Calculated properties

Within r²SCAN, Sc3Ru2Ge (P4/mmm) is found to have an optical dielectric constant (real part, 633 nm) of -3.5 and an absorptive part ε_2 of the complex permittivity for 633 nm light of 19. Sr3Mg2In3 (Cmcm) was studied in r²SCAN, where its optical dielectric constant (real part, 633 nm) equals -8.9 and its absorptive part ε_2 of the complex permittivity for 633 nm light equals 18. Within r²SCAN, BaIr2In8 (C2/m) is found to have an optical dielectric constant (real part, 633 nm) of -0.07 and an absorptive part ε_2 of the complex permittivity for 633 nm light of 24. SrZrRh2 (P4/mmm) was studied in r²SCAN, where its optical dielectric constant (real part, 633 nm) equals -1.3 and its absorptive part ε_2 of the complex permittivity for 633 nm light equals 13. Within r²SCAN, Rh2GeP (Pmc21) is found to have an optical dielectric constant (real part, 633 nm) of 14 and an absorptive part ε_2 of the complex permittivity for 633 nm light of 17. Ca2Pd2Ga3 (C2/m) was studied in r²SCAN, where its optical dielectric constant (real part, 633 nm) equals -3.6 and its absorptive part ε_2 of the complex permittivity for 633 nm light equals 16. MgFeRh2 (Fm-3m) was studied in r²SCAN, where its optical dielectric constant (real part, 633 nm) equals 2.6 and its absorptive part ε_2 of the complex permittivity for 633 nm light equals 31. Within r²SCAN, Ca4Au5Zn2 (P2/m) is found to have an optical dielectric constant (real part, 633 nm) of -10 and an absorptive part ε_2 of the complex permittivity for 633 nm light of 11. Mg3Rh3Ga2B (P-62m) was studied in r²SCAN, where its optical dielectric constant (real part, 633 nm) equals 2.0 and its absorptive part ε_2 of the complex permittivity for 633 nm light equals 20. Within r²SCAN, Mg3CoRh2Sn3 (P-62m) is found to have an optical dielectric constant (real part, 633 nm) of -5.5 and an absorptive part ε_2 of the complex permittivity for 633 nm light of 15. Li2PaPd5 (I4/mmm) was studied in r²SCAN, where its optical dielectric constant (real part, 633 nm) equals 7.5 and its absorptive part ε_2 of the complex permittivity for 633 nm light equals 21. Within r²SCAN, La4AuGa3 (Pmm2) is found to have an optical dielectric constant (real part, 633 nm) of -1.2 and an absorptive part ε_2 of the complex permittivity for 633 nm light of 20. Within r²SCAN, Mg3Pt2Cu (Cmmm) is found to have an optical dielectric constant (real part, 633 nm) of -14 and an absorptive part ε_2 of the complex permittivity for 633 nm light of 12. Mg3In4Ga (C2/m) was studied in r²SCAN, where its optical dielectric constant (real part, 633 nm) equals -30 and its absorptive part ε_2 of the complex permittivity for 633 nm light equals 22. Sc2RhAl8 (P4/mmm) was studied in r²SCAN, where its optical dielectric constant (real part, 633 nm) equals 4.6 and its absorptive part ε_2 of the complex permittivity for 633 nm light equals 26. Y3Ag2Sn (Cmmm) was studied in r²SCAN, where its optical dielectric constant (real part, 633 nm) equals 1.0 and its absorptive part ε_2 of the complex permittivity for 633 nm light equals 15.